First-principles data

Within r²SCAN+rVV10, Li2Hf(BO3)2 (P-3, #147) is found to have a nearest neighbours (B–O) of 1.37 Å, a nearest neighbours (Li–O) of 1.92 Å and a nearest neighbours (Hf–O) of 2.09 Å.
GaV2O5 (P-1) was studied in r²SCAN+U, where its bulk over shear modulus equals 2.31, its longitudinal sound speed equals 8.07 km/s, its transverse sound speed equals 4.23 km/s, its mean sound speed equals 4.73 km/s, its Debye temperature equals 648 K and its minimum lattice thermal conductivity equals 1.9 W/(m K).
Within r2SCAN meta-GGA, Au7Zn3Ga (C2/m, #12) is found to have a plasma frequency of 6.38 eV, a rms Fermi velocity of 10.3 ×10⁵ m/s, a resistivity times mean free path of 12.9 ×10⁻¹⁶ Ω m², a lowest plasma frequency of 5.90 eV, a highest plasma frequency of 7.20 eV and a resistivity times mean free path along best axis of 10.4 ×10⁻¹⁶ Ω m².
Within r²SCAN shifted to the HSE06 gap, ZnAlBS4 (I-4) is found to have a refractive index at long wavelengths of 2.27, an electronic permittivity of 5.15, a refractive index at 589 nm of 2.35, a birefringence at long wavelengths of 0.009, a birefringence at 589 nm of 0.007 and a Abbe number of 24.
Within r²SCAN+rVV10, Sr4SnS5 (I4, #79) is found to have an electron density of states mass of 0.79 m_e, an effective density of conduction states at 300 K of 1.8e+19 per cm³, a distance to the next conduction band of 0.49 eV, a hole mass of 0.65 m_e, a hole density of states mass of 4.4 m_e and an effective density of valence states at 300 K of 2.3e+20 per cm³.
Within r2SCAN meta-GGA, CaPt2GaSn (P4/nmm, #129) is found to have a mean Bader basin volume (Ca) of 14.2 Å³, a mean Bader basin volume (Pt) of 26.1 Å³, a mean Bader basin volume (Ga) of 14.9 Å³ and a mean Bader basin volume (Sn) of 21.0 Å³.
Nb10Ge6C (P-31m, #162) was studied in r2SCAN meta-GGA, where its volume equals 15.9 Å³/atom.
Within r²SCAN+U, CaMnF5 (C2/c, #15) is found to have a shear modulus of 26.5 GPa, a Young's modulus of 71.0 GPa, a Poisson ratio of 0.34, a density of 3.11 g/cm³, a hydrostatic bulk modulus of 74.6 GPa and a universal anisotropy index of 5.0.
Sc2BC2 (I4/mmm, #139) was studied in r2SCAN meta-GGA, where its elastic constant (C11) equals 309 GPa, its elastic constant (C12) equals 71.3 GPa, its elastic constant (C13) equals 36.4 GPa, its elastic constant (C33) equals 430 GPa, its elastic constant (C44) equals 31.1 GPa and its elastic constant (C66) equals 124 GPa.
Within r2SCAN meta-GGA, Ba3Ag4In4 (Immm, #71) is found to have a formation energy of -0.38 eV/atom.
Within r2SCAN meta-GGA, ScTaRh2Sb2 (Pmn2_1, #31) is found to have a formation energy of -0.91 eV/atom.
Within r2SCAN meta-GGA, Pd2AgAu (P4/mmm) is found to have a mean interband ε2 from 800 to 2500 nm of 26.
Sr4Pd3P (Pmm2) was studied in r2SCAN meta-GGA, where its wavelength (dip in reflectance) equals 510 nm and its reflectance (dip in reflectance) equals 36 %.
Within r²SCAN+rVV10, C18H10Cl2 (P-1, #2) is found to have a distance to the next valence band of 0.00 eV.
Within r²SCAN+U, Na3NiO3 (P-1, #2) is found to have a field gradient Vzz (Ni) of -5.89 ×10²¹ V/m², a field gradient's asymmetry (Ni) of 0.92, a quadrupole coupling size (Ni) of 23.1 MHz and a highest NQR line (Ni) of 13.1 MHz.
BaBeO2 (P3_121, #152) was studied in HSE06 hybrid DFT, where its computed band gap equals 5.80 eV.
Within r²SCAN+rVV10, TlTaSe3 (Pnma, #62) is found to have an electrons per atom (filled shells, Tl 6s) of 1.8, a band centre from the valence band top (filled shells, Tl 6s) of -4.56 eV, an electrons per atom (filled shells, Tl 6p) of 1.0, an electrons per atom (filled shells, Ta 5d) of 3.6, an electrons per atom (filled shells, Se 4p) of 4.4 and a band centre from the valence band top (filled shells, Se 4p) of -2.61 eV.
Within r²SCAN+rVV10, RbNa2Te2 (P2_1/m, #11) is found to have an electrons per atom (filled shells, Rb 4p) of 6.0, a band centre from the Fermi level (filled shells, Rb 4p) of -12.60 eV, an electrons per atom (filled shells, Te 5s) of 1.8, a band centre from the Fermi level (filled shells, Te 5s) of -10.95 eV, an electrons per atom (filled shells, Te 5p) of 5.0 and a band centre from the Fermi level (filled shells, Te 5p) of -2.44 eV.
Within r2SCAN meta-GGA, AlSiO3 (P-31m, #162) is found to have an electron effective mass of 3.10 m_e.
YMn2Si2 (I4/mmm, #139) was studied in r2SCAN meta-GGA, where its states at the Fermi level per eV per atom of its element (Y 4d) equals 0.32, its states at the Fermi level per eV per atom of its element (Mn 3d) equals 0.59 and its states at the Fermi level per eV per atom of its element (Si 3p) equals 0.10.
Nb5CrRu10B4 (P4/m, #83) was studied in r2SCAN meta-GGA, where its mean Bader charge (Nb) equals 1.34 e, its mean Bader charge (Cr) equals 0.81 e, its mean Bader charge (Ru) equals -0.64 e and its mean Bader charge (B) equals -0.28 e.
CsK2InCl4 (P2/m, #10) was studied in r²SCAN+rVV10 shifted to the HSE06 gap, where its onset of direct absorption at 1 per μm equals 4.41 eV, its computed onset above band gap equals 0.15 eV, its onset of direct absorption at 10 per μm equals 4.59 eV, its direct absorption at 589 nm equals 0.00 per μm and its efficiency of an ideal solar cell 0.5 μm thick by direct absorption equals 0.0 %.
Rb3CeSc2Te6 (C2/m, #12) was studied in r²SCAN+rVV10, where its band centre from the valence band top (filled shells, Sc 3d) equals -2.41 eV, its electrons per atom (filled shells, Te 5s) equals 1.8, its band centre from the valence band top (filled shells, Te 5s) equals -10.71 eV, its electrons per atom (filled shells, Te 5p) equals 4.8 and its band centre from the valence band top (filled shells, Te 5p) equals -2.33 eV.
MgPd3Al9 (C2/m, #12) was studied in r2SCAN meta-GGA, where its formation energy equals -0.41 eV/atom.
AgAu2Zn (Cmmm, #65) was studied in r2SCAN meta-GGA, where its states at Fermi level with spin-orbit coupling equals 0.27 per eV per atom.
AuPa(PO4)2 (C2/m, #12) was studied in r²SCAN + SOC, where its valence spin splitting equals 0.00 meV, its valence spin splitting coefficient α equals 0.00 eV Å, its conduction spin splitting equals 0.00 meV and its conduction spin splitting coefficient α equals 0.00 eV Å.
Zr5RuSb2 (I4/mcm, #140) was studied in r2SCAN meta-GGA, where its colour CIELAB (L*) equals 74, its colour CIELAB (a*) equals -1, its colour CIELAB (b*) equals 1 and its colour CIELAB (C*) equals 1.
Within r²SCAN+U, CoCO3 (Cmcm) is found to have an electron density of states mass of 18 m_e, an effective density of conduction states at 300 K of 1.9e+21 per cm³, a distance to the next conduction band of its spin of 0.43 eV, a hole mass of 8.3 m_e, a hole density of states mass of 15 m_e and an effective density of valence states at 300 K of 1.5e+21 per cm³.
Within r2SCAN meta-GGA, HfMn4Ge6 (Fmm2) is found to have a largest spin moment within a sphere of 2.21 μB and a best other order less best altermagnet of -76 meV per magnetic atom.
Within r2SCAN meta-GGA, Ti2Ga (Cmcm, #63) is found to have a log moment slope with log volume of 2.72 and a hydrostatic bulk modulus of 114 GPa.
Within r²SCAN+rVV10, Cs2InAs (Amm2) is found to have a band centre from the valence band top (filled shells, As 4s) of -9.83 eV, an electrons per atom (filled shells, As 4p) of 4.1 and a band centre from the valence band top (filled shells, As 4p) of -1.51 eV.
Within r2SCAN meta-GGA, SrCu2O3 (Cmmm, #65) is found to have an electrons per atom (filled shells, Cu 3d) of 9.2, a band centre from the valence band top (filled shells, Cu 3d) of -2.62 eV, an electrons per atom (filled shells, O 2p) of 5.2 and a band centre from the valence band top (filled shells, O 2p) of -3.28 eV.